Simulation summary

Compound	Symmetry	Theory	Result
NbWMo	No. 42	DFT-r2SCAN	unscreened intraband plasma energy 7.49 eV; minimum Drude plasma frequency over polarization directions 7.16 eV; ħω of the lowest plasmon 10.87 eV; plasmonic quality factor −ε_1/ε_2 at 633 nm 0.15; percentage of solar radiation absorbed by an opaque slab 33 %; luminous transmittance T_lum for a 10 nm thin film 17 %
La2CuIn	No. 123	DFT-r2SCAN	unscreened intraband plasma energy 4.12 eV; minimum Drude plasma frequency over polarization directions 4.00 eV; ħω of the lowest plasmon 11.32 eV; plasmonic quality factor −ε_1/ε_2 at 633 nm 0.07; percentage of solar radiation absorbed by an opaque slab 40 %; luminous transmittance T_lum for a 10 nm thin film 22 %
TaNi2Ir	No. 38	DFT-r2SCAN	unscreened intraband plasma energy 2.19 eV; minimum Drude plasma frequency over polarization directions 1.72 eV; ħω of the lowest plasmon 15.36 eV; percentage of solar radiation absorbed by an opaque slab 41 %; luminous transmittance T_lum for a 10 nm thin film 13 %; spectral extent of optical hyperbolicity 0.00 eV
VNiP2	No. 62	DFT-r2SCAN	unscreened intraband plasma energy 2.85 eV; minimum Drude plasma frequency over polarization directions 2.40 eV; ħω of the lowest plasmon 21.82 eV; percentage of solar radiation absorbed by an opaque slab 48 %; luminous transmittance T_lum for a 10 nm thin film 23 %; spectral extent of optical hyperbolicity 0.00 eV
BaPd2In	No. 194	DFT-r2SCAN	unscreened intraband plasma energy 4.70 eV; minimum Drude plasma frequency over polarization directions 2.26 eV; ħω of the lowest plasmon 8.78 eV; plasmonic quality factor −ε_1/ε_2 at 633 nm 0.42; percentage of solar radiation absorbed by an opaque slab 40 %; luminous transmittance T_lum for a 10 nm thin film 48 %
Pd4Cu5Au2	C2/m	DFT-r2SCAN	unscreened intraband plasma energy 5.65 eV; minimum Drude plasma frequency over polarization directions 5.18 eV; plasmonic quality factor −ε_1/ε_2 at 633 nm 0.55; percentage of solar radiation absorbed by an opaque slab 33 %; luminous transmittance T_lum for a 10 nm thin film 28 %; spectral extent of optical hyperbolicity 0.00 eV
RbCr3F9	P6/mmm	r2SCAN+U	unscreened intraband plasma energy 1.91 eV; minimum Drude plasma frequency over polarization directions 0.31 eV; ħω of the lowest plasmon 2.32 eV; width of the transparency window above the plasmon 5.36 eV; percentage of solar radiation absorbed by an opaque slab 75 %; luminous transmittance T_lum for a 10 nm thin film 99 %
Ca5MgCu	No. 123	DFT-r2SCAN	unscreened intraband plasma energy 3.10 eV; minimum Drude plasma frequency over polarization directions 2.58 eV; ħω of the lowest plasmon 9.22 eV; plasmonic quality factor −ε_1/ε_2 at 633 nm 1.7; percentage of solar radiation absorbed by an opaque slab 29 %; luminous transmittance T_lum for a 10 nm thin film 55 %
Sc3Pd2Ga7	No. 65	DFT-r2SCAN	unscreened intraband plasma energy 4.27 eV; minimum Drude plasma frequency over polarization directions 2.57 eV; ħω of the lowest plasmon 14.38 eV; plasmonic quality factor −ε_1/ε_2 at 633 nm 0.12; percentage of solar radiation absorbed by an opaque slab 39 %; luminous transmittance T_lum for a 10 nm thin film 23 %
SrAg	No. 63	DFT-r2SCAN	unscreened intraband plasma energy 4.45 eV; minimum Drude plasma frequency over polarization directions 3.75 eV; ħω of the lowest plasmon 4.29 eV; width of the transparency window above the plasmon 0.00 eV; plasmonic quality factor −ε_1/ε_2 at 633 nm 0.85; percentage of solar radiation absorbed by an opaque slab 34 %
CsRu2O8	R-3m	DFT-r2SCAN	unscreened intraband plasma energy 0.78 eV; ħω of the lowest plasmon 0.58 eV; width of the transparency window above the plasmon 2.39 eV; percentage of solar radiation absorbed by an opaque slab 84 %; luminous transmittance T_lum for a 10 nm thin film 92 %; spectral extent of optical hyperbolicity 0.02 eV
gamma′-Co4N	-	DFT-r2SCAN	unscreened intraband plasma energy 3.64 eV; ħω of the lowest plasmon 12.83 eV; plasmonic quality factor −ε_1/ε_2 at 633 nm 0.17; percentage of solar radiation absorbed by an opaque slab 44 %; luminous transmittance T_lum for a 10 nm thin film 32 %; average imaginary part of the interband relative permittivity (800–2500 nm) 33
Y3IrGa3	No. 12	DFT-r2SCAN	unscreened intraband plasma energy 2.34 eV; minimum Drude plasma frequency over polarization directions 1.71 eV; ħω of the lowest plasmon 13.99 eV; percentage of solar radiation absorbed by an opaque slab 49 %; luminous transmittance T_lum for a 10 nm thin film 31 %; spectral extent of optical hyperbolicity 0.00 eV
CaMg6Ga6	Immm	DFT-r2SCAN	unscreened intraband plasma energy 6.50 eV; minimum Drude plasma frequency over polarization directions 4.55 eV; ħω of the lowest plasmon 12.73 eV; plasmonic quality factor −ε_1/ε_2 at 633 nm 1.3; percentage of solar radiation absorbed by an opaque slab 19 %; luminous transmittance T_lum for a 10 nm thin film 20 %
SrAg5Zn7	No. 44	DFT-r2SCAN	unscreened intraband plasma energy 5.95 eV; minimum Drude plasma frequency over polarization directions 5.74 eV; ħω of the lowest plasmon 9.43 eV; plasmonic quality factor −ε_1/ε_2 at 633 nm 2.0; percentage of solar radiation absorbed by an opaque slab 17 %; luminous transmittance T_lum for a 10 nm thin film 33 %
La3Si2	Immm	DFT-r2SCAN	unscreened intraband plasma energy 2.67 eV; minimum Drude plasma frequency over polarization directions 2.04 eV; ħω of the lowest plasmon 12.48 eV; plasmonic quality factor −ε_1/ε_2 at 633 nm 0.04; percentage of solar radiation absorbed by an opaque slab 46 %; luminous transmittance T_lum for a 10 nm thin film 29 %